crystal & system & theory & remark & co-adsorption energy of both molecules before reaction (negative if bound) [eV] & ΔE$_r$ from isolated reactants to desorbed products [eV] & energy of the adsorbed products relative to the separated reactants, before desorption [eV] & desorption energy of the gaseous reaction product [eV] \\
\hline
(2×1) Si(100) with H on every dimer atom, one each & etch step (*Si)2(*SiH)SiH + H2O(g) + H2O(g) → (*Si)(*SiH)SiH(OH) + *SiH + H2O(g) (H2O breaking the Si-Si back bond, with a second H2O as the proton's relay), 1.18 nm² cell & ωB97M-V//r²SCAN+rVV10 & not checked against measurements & -0.68 & -0.11 & -0.52 & 0.41 \\